r2SCAN meta-GGA gives an SnS-type monolayer of SnGeSSe (Ge and Se above, Sn and S below) (in a form with no polar shift, on the polar form's lattice) (remark: not checked against measurements) an energy difference ΔE relative to the polar phase of 465.92 meV per 4-atom cell.